Simulation summary

Within DFT-PBEsol, HfTiGe [P4/mbm] (1 + 1 superlattice) is found to have a calculated electronic band gap of 0.00 eV.